Simulation summary

Pt2CuZn (I4/mmm), (100) slab, film thickness 7.9 Å by SOGGA (remark: doubtful: it includes the strain energy of another functional's geometry) -> surface energy 2.14 J/m²
Ti3MoIr2 (Cmmm), (010) slab, film thickness 13.1 Å by PBEsol -> surface energy 2.49 J/m²
LaZrSi (P4/nmm), (100) slab, film thickness 8.5 Å by PET-MAD-S 1.6 (machine-learned potential) -> surface energy 1.36 J/m²
Zr4Co (Ibam), (110) surface, 10.9 Å film by PET-OMat-S (machine-learned potential) -> surface energy 1.15 J/m²
Ba6O5F (C2/m), (010) slab, film thickness 5.8 Å by HISS (remark: doubtful: it includes the strain energy of another functional's geometry) -> surface energy 1.13 J/m²
CoFe (Pm-3m), (110) slab, film thickness 5.9 Å by r²SCAN -> surface energy 2.72 J/m²
Y3Rh2Sn (P4/mmm), (110) surface, 9.5 Å film by HSE06 (remark: doubtful: it includes the strain energy of another functional's geometry) -> surface energy 1.13 J/m²
alpha-VIr, (100) slab, film thickness 11.5 Å by HSE06 (remark: doubtful: it includes the strain energy of another functional's geometry) -> surface energy 3.71 J/m²
SrAgZnSi2 (I-4m2), (100) surface, 8.5 Å film by HSE03 (remark: doubtful: it includes the strain energy of another functional's geometry) -> surface energy 0.99 J/m²
Pb3S2Te (C2/c), (010) slab, film thickness 13.0 Å by r²SCAN -> surface energy 0.23 J/m²
In6PSb5 (C2/m), (110) slab, film thickness 7.9 Å by r²SCAN -> surface energy 0.18 J/m²
LaNiGe2 (Cmcm), (001) slab, film thickness 8.4 Å by SG4 (remark: doubtful: it includes the strain energy of another functional's geometry) -> surface energy 1.32 J/m²